Formula	Space group	Case	Functional	Remark	Result
aqueous-phase reaction GeH(GeH3)(SiH3)-GeH3 + F⁻ (Ge–Ge cleavage, SiGe cluster model)	-	3 additional explicit water molecules, 1 M etchant, direct pathway without adduct formation	LC-ωPBE-D3(BJ)/SMD//B3LYP-D4	this method missed its lab check	G(reactant complex) − G(separated reactants) at 25 °C 33.8 kJ mol⁻¹; ΔG(INT) relative to isolated reactants (bond cleaved, new group on central atom, T = 25 °C) 162.6 kJ mol⁻¹; G(TS2) − G(separated reactants) for the Ge–O bond-forming and H-transfer step at 25 °C 178.3 kJ mol⁻¹; relative free energy of the product complex (PC) at 25 °C, with the sum of the isolated reactants set to zero 78.2 kJ mol⁻¹
pair of neutral Fe and Bi atoms in vacuum	-	lowest state found, referenced to the free atoms	scalar-relativistic MP2	not checked against measurements; lacks spin-orbit coupling, which matters here; less sure, as one determinant describes the pair poorly	E_int at R = 1.5 Å 22.65 eV
gaseous Zn(NMe2)	-	name: (dimethylamido)zinc	r2SCAN-D4//ωB97X-D3(BJ)	not checked against measurements	ionisation energy (vertical) 7.38 eV; first adiabatic ionization energy 7.16 eV; EA_v 1.16 eV; EA (adiabatic) 1.35 eV; anion vertical electron detachment energy (VEDE) 1.57 eV
amorphous InGaZnO4 (a-InGaZnO4)	-	O atom (bonded to 2 Ga and 1 Zn; 3.92 Å from the defect) at interstitial H (charge -1; as a hydroxyl; nearest metals Ga at 2.2 Å, Zn at 2.4 Å, Ga at 2.4 Å, In at 2.9 Å and Ga at 3.0 Å)	LAK on r2SCAN geometries	such values missed their lab check; a learned potential made the glass; metals trap two of the electrons, and in HSE06 such forms are almost never as stable as charge +1; includes a lasting rearrangement of the glass	¹⁷O quadrupolar coupling constant C_Q 5.10 MHz
HfN	Fm-3m	neutral Hf vacancy	r2SCAN meta-GGA	not checked against measurements	defect formation energy with the Hf chemical potential set to bulk Hf 1.31 eV
an extra Mo atom in amorphous GeSe2	-	Fermi level at mid-gap	DD-PBE0 on r2SCAN geometries	not checked against measurements; a learned potential made the glass; no lower charge was tried; the guest binds to a flaw of the glass in some cells	thermodynamically stable charge state 0.00 e
gaseous Ru(OMe)⁻	-	quintet, anion of: methoxoruthenium	ωB97X-D3(BJ)	a ground state's spin is unsure	ZPE 1.075 eV; min. harmonic vib. freq. 61 cm^-1; ω_max (harmonic) 2948 cm^-1
the first transition state in the aqueous cleavage of the Si-O bond of Si((CH2)3NH2)(OH)2-OSiH3 (a cluster model of a low-k film or a silane's monolayer) by water	-	3 further explicit waters, in pure water, associative path; at this point: Si-O forms	B3LYP-D4/C-PCM	-	Si–O distance to the leaving group 1.698 Å; modulus of the imaginary frequency ω_i 108 cm^-1; Si-O distance (forming bond) 2.235 Å; angle between the forming bond and the leaving-group bond 174 °